Calculated properties

Calculations on cleavage through a sheet of S on Co sites in the (0001) plane of Co [P63/mmc] (4.78 S per nm² or 1 per 4 primitive cells of the plane, neutral cell, cut between atomic planes 1.98 Å apart) with r²SCAN on rescaled PBEsol geometries (remark: the same calculation in PBEsol missed its lab check) yield an E_seg per S atom (bulk → relaxed cleavage surface, negative values weaken cohesion) of -2.18 eV and a relative change in relaxed work of separation with respect to the pure crystal of -37.8 %.

With r2SCAN, we obtain for cleavage through a sheet of S on Ru sites in the (0001) plane of Ru [P63/mmc] (3.95 S per nm² or 1 per 4 primitive cells of the plane, neutral cell, cut between atomic planes 2.13 Å apart) (remark: this method missed its lab check) an E_seg per S atom (bulk → relaxed cleavage surface, negative values weaken cohesion) of -2.42 eV and a relative change in relaxed work of separation with respect to the pure crystal of -26.7 %.

With r²SCAN+rVV10 on r²SCAN geometries, we obtain for cleavage through a sheet of S on Cu sites in the (111) plane of Cu [Fm-3m] (4.52 S per nm² or 1 per 4 primitive cells of the plane, neutral cell, cut between atomic planes 2.06 Å apart) (remark: the same calculation in r2SCAN missed its lab check) an E_seg per S atom (bulk → relaxed cleavage surface, negative values weaken cohesion) of -1.51 eV and a relative change in relaxed work of separation with respect to the pure crystal of -29.3 %.